According to HISS, a nearest-neighbor Y_Hf–Hᵢ pair in monoclinic HfO₂ (net spin 0 μB at charge 0 and 1 μB at charge -1) (remark: one charge is never the lowest (negative U); such values missed their lab check) has a vertical photoionization energy for electron emission from charge state -1 of 1.36 eV.